compound & symmetry & system & functional & remark & result \\
\hline
Fe$_4$InTi$_6$Zn & I4/mmm & - & AM05 & - & formation energy -0.3 eV/atom \\
LiNi2P2 & I4/mmm & +4.5% biaxial strain in the (001) plane & PET-OMat-S (machine-learned potential) & without LO-TO splitting & highest zone-center phonon 449 cm-1 \\
Ba$_2$Ca$_2$GeSiTe$_8$ & Pm & - & HSE & - & mean distance from the Te site to its first shell of neighbours 2.529 Å \\
BCuSSe & Cc & - & SevenNet-l3i5 (machine-learned potential) & - & bulk modulus 91 GPa \\